Cs2NaTiF6 (Fm-3m), (110) surface, 6.2 Å film by PBEsol => surface energy γ 0.34 J m⁻²
CrIr(11$\bar{2}$0) (P$\bar{6}$m2), 6.6 Å slab by PET-OMat-S (machine-learned potential) => surface energy γ 2.88 J m⁻²
HgC4N2H4Br2 (C2/m), (100) surface, 6.0 Å film by LDA (remark: doubtful: it includes the strain energy of another functional's geometry) => surface energy γ 0.11 J m⁻²
LaPd$_2$GeSb(110) (P4/nmm), 4.5 Å slab by mBEEF (remark: doubtful: it includes the strain energy of another functional's geometry) => surface energy γ 0.97 J m⁻²